Calculated properties

Si(001)-(2×1):H surface, apart from the reacting sites, reaction SiCl2(g) → SiCl2* (addition to dangling bonds; the Si atom bridges the two sites) at the two atoms of one dimer (bare Si and bare Si), periodic surface cell, 2.36 nm² by r2SCAN+rVV10 → bond length r(Si–Si) in the reaction product (shorter of two bonds created) 2.31 Å, Si–Si interatomic distance in the product geometry, longer of the two new bonds 2.31 Å